DFT results

[PBEsol] Al3PAs2 (P3m1): C13 = 40.78 GPa, C33 = 149.0 GPa, C44 = 36.45 GPa, polycrystalline Poisson's ratio ν (Hill average) = 0.272, estimated Vickers hardness (empirical correlation) = 6.254 GPa, longitudinal wave speed c_L in a polycrystal = 6.343 km/s
[SCAN] Cd3Al (P4/mmm), keeping the Ga3Al lattice (remark: doubtful): mean magnitude of the group velocity on the Fermi surface = 11.76 10⁵ m/s
[PBE] ScInO3 (R32), biaxially strained by -1% in the (0001) plane (remark: doubtful): harmonic mean of the directional hole effective masses = 1.415 m₀
[PBE] TaZrC2 (P4/mmm): direction-averaged ρλ = 10.13 10⁻¹⁶ Ω m², (ρλ)_ab = 10.43 10⁻¹⁶ Ω m², ρλ product along [001] = 9.564 10⁻¹⁶ Ω m², polycrystalline Poisson's ratio ν (Hill average) = 0.203, longitudinal wave speed c_L in a polycrystal = 7.272 km/s, polycrystalline transverse sound velocity = 4.437 km/s
[PBEsol] LiPtF6 (R-3), biaxially strained by +0.75% in the (0001) plane: V/N = 12 Å3/atom
[HSE06@PBE] In3Ga2AlP6 (P3m1), +2.4% biaxial strain in the (0001) plane: calculated band gap = 1.3 eV
[PBEsol] VZn2Al (P4/mmm): V/N = 14 Å3/atom
[rVV10] HfPtTe4 (P2/m): formation energy from the elements = -0.5 eV/atom
[WC] BaGa2ZrO6 (P4/mmm): V/N = 12 Å3/atom
[PBEsol] PbNdV2O5 (P4/mmm): net magnetic moment μ = 0.5 μB/atom
[CHGNet 0.3.0 (machine-learned potential)] V3GeS4O (P-6m2): VRH shear modulus G = 33.12 GPa, VRH Young's modulus = 87.86 GPa, C11 = 92.68 GPa, C12 = 58.62 GPa, C13 = 70.46 GPa, C33 = 254.7 GPa
[GFN1-xTB (tight binding)] CoNi3Si8 (Pmmm), under uniaxial strain of +1.2% in the [001] direction: V/N = 15 Å3/atom